Crystal & System & Method & Remark & ¹⁷O quadrupole coupling constant (C_Q) [MHz] \\
\hline
non-crystalline InGaZnO$_{4}$ & O atom (bonded to 2 In and 2 Zn; 3.04 Å from the defect) at interstitial H (charge -1; as a hydroxyl; nearest metals Zn at 2.2 Å, Ga at 2.2 Å, Ga at 2.6 Å, Zn at 2.8 Å and In at 3.1 Å) & HSE06 on r2SCAN geometries & such values missed their lab check; a learned potential made the glass; metals trap two of the electrons, and in HSE06 such forms are almost never as stable as charge +1; includes a lasting rearrangement of the glass & 1.69 \\